Calculations on a surface O atom (bonded to H and Si, and to Ga of the adsorbate; 0.1 Å above the adsorbate-free surface's top heavy atom) beside intact adsorbed Ga(NMe2)3 on α-cristobalite SiO2 (101) with silanol number αOH = 4.9 nm⁻² (single silanols) (coverage 0.61 per nm²) with r²SCAN on r²SCAN+rVV10 geometries (remark: at best metastable, as a reacted form is lower) yield a ground-state QTAIM charge of O of -1.44 e and a net Bader charge of the core-ionized oxygen atom, core-hole charge included of -0.88 e.